- BaB6 (Pm-3m), Cs substituting for Ba, 1 in 4: MACE-MPA-0 (machine-learned potential) substitution energy E_sub 3.64 eV
- In2CTe (R3m), N substituting for C, 1 in 7: PET-OMAD-S (machine-learned potential) substitution energy E_sub -1.47 eV
- rutile-type VF2, substitutional O impurity at the F site, doped at 1 in 16, biaxially strained by +0.5% in the (001) plane: GGA-PBEsol substitution energy E_sub -0.63 eV
- orthorhombic Zn5Mg3O8 (Imm2, No. 44), substitutional La impurity at the Mg site (site 2 of 3), 1-in-6 replacement: PBE+D3(BJ) substitution energy E_sub -0.06 eV
- Cd5STe4 (Cm), Sb substituting for Cd (site 4 of 5), 1 in 15: GGA-PBE (remark: doubtful) substitution energy E_sub 2.13 eV
- rhombohedral GaBP2 (R3m, No. 160), substitutional Si impurity at the Ga site, 1-in-7 replacement: LDA (remark: doubtful: it includes the strain energy of another functional's geometry) substitution energy E_sub 0.27 eV
- YRu2Si2 (I4/mmm), Al substituting for Si, 1 in 10: SevenNet-0 (machine-learned potential) substitution energy E_sub 0.87 eV
- CaB3C3 (R3m), Zr substituting for Ca, 1 in 4: GGA-PBEsol substitution energy E_sub -0.50 eV
- Ga2AlAs3 (P1), Si substituting for Al (site 1 of 2), 1 in 4: optB88-vdW (remark: doubtful: it includes the strain energy of another functional's geometry) substitution energy E_sub 1.83 eV
- trigonal NbTa2C3 (P-3m1, No. 164), substitutional Ti impurity at the Nb site, 1-in-4 replacement: PET-MAD-S 1.6 (machine-learned potential) substitution energy E_sub -0.96 eV
- wurtzite AlAs (P63mc), Te substituting for As, 1 in 24: GGA-PBEsol (remark: doubtful) substitution energy E_sub 1.20 eV
- tetragonal NbTa2K3O9 (P4/mmm, No. 123), substitutional Cl impurity at the O site (site 2 of 4), 1-in-36 replacement: r²SCAN+D3(BJ) substitution energy E_sub 3.26 eV
- Cd4SeTe3 (R3m), Al substituting for Cd (site 3 of 4), 1 in 16: GGA-PBEsol substitution energy E_sub 0.54 eV
- trigonal GaInSeTe (P3m1, No. 156), substitutional Si impurity at the Ga site (next to 1 In and 3 Te), 1-in-8 replacement: revPBE+D3 (remark: doubtful: it includes the strain energy of another functional's geometry) substitution energy E_sub 1.50 eV
- In4AlP5 (I-4), Ge substituting for P (next to 4 In), 1 in 15: WC (remark: doubtful: it includes the strain energy of another functional's geometry) substitution energy E_sub 1.56 eV
- SnPtSe4 (P2/m), Sb substituting for Se (next to 1 Pt and 2 Sn), 1 in 16: rev-vdW-DF2 substitution energy E_sub 0.86 eV